Computed values

crystal; space group; functional; calculated band-gap energy [eV]; experimental value
monoclinic CrGeI4; No. 10; HSE; 1.92; -
hexagonal Ca3SiO5; No. 186; r²SCAN; 3.37; -
LaRhO3; Pnma; G0W0 with spin-orbit coupling; 1.60; band gap 1.35 eV
monoclinic Al2Si; No. 11; r²SCAN; 0.00; -
orthorhombic MgHg2Se3; No. 44; HSE; 0.97; -
LuBi3O6; R-3; HSE; 3.61; -
orthorhombic Ca2AlF7; No. 62; r²SCAN; 8.17; -
Y2AgNiO5; Pbcm; r2SCAN+U; 0.06; -